Computed values

We ran PET-OMat-S (machine-learned potential) on Al substituting for Ga in Cu7GaSi2 [I4/mmm] (1 in 5) and found that its energy of substitution is -0.26 eV.
We ran r2SCAN+rVV10 on Te substituting for Se (site 4 of 4) in TaMo3Se8 [P-6m2] (1 in 24) (remark: doubtful: it includes the strain energy of another functional's geometry) and found that its energy of substitution is 0.71 eV.
We ran r2SCAN+rVV10 on a Fe atom occupying a Co lattice site (site 1 of 4) in trigonal SnCo8Sc3 [P3m1] (1 of 24 replaced) (remark: doubtful: it includes the strain energy of another functional's geometry) and found that its energy of substitution is -0.05 eV.
We ran hybrid DFT (HSE06) on a Pt atom occupying a Pd lattice site in orthorhombic PdTiSi [Pnma] (1 of 8 replaced) and found that its energy of substitution is -0.58 eV.
We ran hybrid DFT (HSE06) on an Al atom occupying a Ge lattice site in monoclinic Ti2GeO6 [C2/c] (1 of 4 replaced) (remark: doubtful: it includes the strain energy of another functional's geometry) and found that its energy of substitution is -0.24 eV.
We ran SevenNet-l3i5 (machine-learned potential) on a Bi atom occupying a Sn lattice site in monoclinic SnLi2GeS4 [Cm] (1 of 4 replaced) and found that its energy of substitution is 0.49 eV.
We ran MS0 on a Pb atom occupying an Au lattice site in trigonal AuAcAsH [P3m1] (1 of 8 replaced) (remark: doubtful: it includes the strain energy of another functional's geometry) and found that its energy of substitution is 2.71 eV.
When a Sn atom occupying a S lattice site (site 1 of 2) in 4H-zinc sulphide (1 of 16 replaced) is calculated with DFT-PBEsol, the energy of substitution is 4.24 eV.
We ran r2SCAN+D3(BJ)-ATM on a Sb atom occupying a Si lattice site in wurtz-stannite Cu2MgSiS4 (1 of 4 replaced) and found that its energy of substitution is 2.77 eV.
We ran SevenNet-l3i5 (machine-learned potential) on Na substituting for Cu in delafossite LaCuO2 [R-3m] (1 in 8) and found that its energy of substitution is -0.96 eV.
We ran PET-OMAD-S (machine-learned potential) on S substituting for Te in Sc6CrTe2 [P-62m] (1 in 6) and found that its energy of substitution is -0.61 eV.
We ran hybrid DFT (HSE06) on an Ag atom occupying a Mg lattice site in cubic Mg4As3 [I-43d] (1 of 16 replaced) and found that its energy of substitution is -0.05 eV.
We ran DFT (LDA) on a Bi atom occupying a Sb lattice site (3-fold site) in trigonal YSb4Te7 [P-3m1] (1 of 12 replaced) (remark: doubtful: it includes the strain energy of another functional's geometry) and found that its energy of substitution is -0.20 eV.
When a Sb atom occupying a Sn lattice site in monoclinic SnPb3S4 [Pm] (1 of 4 replaced) is calculated with r2SCAN+rVV10 (remark: doubtful: this method may have relaxed the cell to another structure than the given one), the energy of substitution is 1.07 eV.
We ran N12 on a Sn atom occupying a Ga lattice site (site 1 of 2) in tetragonal Ga2Mg3Si3N8 [P-4] (1 of 4 replaced) (remark: doubtful: it includes the strain energy of another functional's geometry) and found that its energy of substitution is 3.23 eV.
We ran optB88-vdW on a Pb atom occupying a Sn lattice site (site 2 of 3) in orthorhombic Sn4IrNi3La2 [C222] (1 of 12 replaced) (remark: doubtful: it includes the strain energy of another functional's geometry) and found that its energy of substitution is 0.77 eV.